Computed values

Crystal, Case, Theory, Remark, "Binding energy of the Ru 3d5/2 photoemission line (zero at the Fermi level, calibrated using one measured line) [eV]", XPS chemical shift of Ru 3d5/2 from the substrate component [eV], Initial-state part of BE(Ru 3d5/2) − BE(substrate Ru 3d5/2) [eV], Relaxation contribution to the Ru 3d5/2 chemical shift with respect to the substrate peak [eV]
Ru(0001)-(2×2) with 0.25 ML of O in hcp sites, "surface Ru atom (bonded to 9 Ru, and to C of the adsorbate; 1.2 Å below the adsorbate-free surface's top heavy atom; one of 2 alike) beside intact adsorbed MgCp2, at a coverage of 0.99/nm²", r2SCAN ΔSCF on r2SCAN+rVV10 geometries, "its lab check passed, but had no case like this; partly dissociated, with a bond stretched by over 18%", 279.60, -0.39, -0.36, -0.03